First-principles data

* single Hf atom on freestanding monolayer h-BN with a divacancy: HSE06+rVV10 on r2SCAN+rVV10 geometries (remark: not checked against measurements; leaving the opening costs more) cross-layer diffusion barrier starting at the landing site 1.13 eV
* Ru–(cyclic CH2CHCHCHCHCH) fragment on the Ru(10-11) surface: RPBE//rev-vdW-DF2 (remark: the same calculation in rev-vdW-DF2 missed its lab check) formation energy, ΔE_form, using solid Ru, CH4 gas and H2 gas as references 7.07 eV